Simulation summary

Compound	Symmetry	System	Method	Mean atomic volume [Å3/atom]
Pb2ZrRuO6	P4mm	at 8 GPa	MACE-MPA-0 (machine-learned potential)	13.4
ordered Hf0.25Zr0.75C	C2/m	(010) biaxial strain, ε = -1.5%	GGA-PBE	12.7
Ge1 Si4 Sn1	P-1	-1.5% [010] uniaxial strain	MACE-MPA-0 (machine-learned potential)	22.9
Co1 Mn1 O6 Sn2	R3	(0001) biaxial strain, ε = -1.2%	GGA-PBEsol	11.3
CdZnSSe	P3m1	-	GGA-PBE	24.8
Nb4C2PS	P-6m2	-1.2% biaxial strain in the (0001) plane	SevenNet-l3i5 (machine-learned potential)	13.8
Al2 Ir1	Fm-3m	-	GGA-PBEsol	16.6
Er1 Pt5	P6/mmm	-	MACE-MPA-0 (machine-learned potential)	18.3